Q: What does G₀W₀@r2SCAN give for alpha-iron tetraphosphide in No. 14 (single point on the r2SCAN geometry)?
A: The calculated least direct gap is 1.37 eV.
In the lab, FeP4 (P21/c) shows a band gap of 0.32 eV (monoclinic, 300 K, thermal gap, twice the resistivity activation energy, resistivity vs temperature).